First-principles data

Task: estimate the HSE06 result for substitutional Mn on the Ti site (Mn$_\text{Ti}$) in anatase titania (space group No. 141) (charge -1, spin 2, about D2d symmetry, nucleus: O with 1 Mn at 1.90 Å and 2 Ti at 1.95 Å, 1.9 Å from the atom with the most spin, mean of 2 alike).
Answer: principal ¹⁷O hyperfine value (smallest in size) -0.79 MHz, principal ¹⁷O hyperfine value (middle in size) -3.65 MHz, principal ¹⁷O hyperfine value (largest in size) 4.31 MHz and core-polarization part of the isotropic ¹⁷O hyperfine coupling -0.59 MHz

Task: estimate the r²SCAN result for tungsten monocarbide (space group No. 187) (WC-type crystal, [0001] compressive loading, cell otherwise free to relax).
Answer: transverse strain (perpendicular to the load and to [2-1-10], at 0.8% compressive strain) 0.1 %, transverse strain (perpendicular to the load and to [2-1-10], at 2% compressive strain) 0.4 %, transverse strain (perpendicular to the load and to [2-1-10], at 4% compressive strain) 0.8 %, transverse strain (perpendicular to the load and to [2-1-10], at 6% compressive strain) 1.2 %, transverse strain (perpendicular to the load and to [2-1-10], at 8% compressive strain) 1.7 % and transverse strain (perpendicular to the load and to [2-1-10], at 10% compressive strain) 2.3 %

Q: What does r2SCAN+rVV10 give for the band of the O-H stretch of hydrogen-bonded OH bonded to Si (2 modes per cell) at the reacting site before the step B-O-H* + HfCl4 → B-O-HfCl3* + HCl (earlier: BCl3 binds at O-H and loses Cl as HCl, then H2O replaces the grafted group's Cl with OH, releasing HCl (twice)) on α-cristobalite SiO2(101) with 4.9 single silanols per nm² (1.6 nm² cell) (remark: such values missed their lab check in r2SCAN+rVV10)?
A: The harmonic wavenumber of the band's lowest mode is 3561 cm-1 and the harmonic wavenumber of the band's highest mode is 3596 cm-1.

Task: estimate the LC-ωPBE-D3(BJ)/SMD//B3LYP-D4 result for the cleavage of the Si–N bond of the silicon nitride cluster model Si(NH$_2$)$_2$(OH)-NHSiH$_3$ by H$_3$PO$_4$ in aqueous solution (microsolvated by 2 additional waters, etchant at 1 mol L⁻¹, second alternative to the lowest-energy path found, associative mechanism) (remark: this method missed its lab check; rough, as a constrained structure stands in for a saddle; ωB97M-V's Si-N barriers are far below those from measured etch rates).
Answer: Gibbs energy barrier at 25 °C (largest rise from the reactants or any minimum reached first) 57.2 kJ/mol

Q: What does r2SCAN on HSE06 geometries give for an oxygen divacancy (V$_\text{O}$–V$_\text{O}$) in zircon-type ZrSiO$_4$ (charge +1, spin 1/2, about C2v symmetry, nucleus: Zr with 7 O at 2.05 to 2.25 Å, 3.7 Å from the atom with the most spin, mean of 2 alike) (remark: hardly checked against measurements for such a metal; much of the isotropic part may be the PAW potential's error; the isotropic part is numerically unsure by about 3 MHz; the orbital term is left out, and may be large; the isotropic part lacks core polarization; in a test radical the isotropic part was over 25% off the all-electron value)?
A: The isotropic ⁹¹Zr hyperfine coupling a is -13.4 MHz.

Q: What does RPBE on r2SCAN+rVV10 geometries give for an MFM capacitor at V = 0 (film: Pca21 ZrO$_2$ (001), both electrodes: Mo (110)) (8 cation planes thick, bcc Mo strained to fit the film, abrupt single-domain model, polarization counted from cubic fluorite, with 1/2 F added for each outermost cation at its top interface, polarized toward the top interface) (remark: the same calculation in HSE06 missed its lab check)?
A: The electron barrier (interface that the polarization points away from) is 1.23 eV, the electron barrier (interface that the polarization points toward) is 1.37 eV, the hole barrier (interface that the polarization points away from) is 2.71 eV and the hole barrier (interface that the polarization points toward) is 2.57 eV.

Q: What does HSE06 on r2SCAN+rVV10 geometries give for a free-standing (010) slab of nonpolar orthorhombic (Pbcn) ZrO$_2$ with 6 cation layers (Miller indices referred to a 5.0 × 5.6 × 5.2 Å cell, 2 H$_2$O adsorbed per 26 Å² surface cell on each side) (remark: this method missed its lab check; the Pbcn crystal isn't quite a minimum; it may have no barrier to the lower form; sensitive to the arrangement of H; only metastable; the k-mesh can miss a band edge)?
A: The ionisation energy (from the bulk band edge, mean of both faces) is 7.04 eV.

Task: estimate the r2SCAN+rVV10 result for Ti-site co-substituted CaTiO$_3$ perovskite (1 In + 1 Ta, 8-f.u. cell) (zero-stress geometry in P1, lowest-energy atomic arrangement found, axes chosen so that a$_{pc}$ ≤ b$_{pc}$ ≤ c$_{pc}$) (remark: not checked against measurements).
Answer: lattice constant a 3.837 Å, lattice constant b 3.853 Å, lattice constant c 3.865 Å, volume per formula unit 57.13 Å³, mean bond angle at the anions that join octahedra 151.7 degrees and largest deviation of a cell angle from 90° 1.3 degrees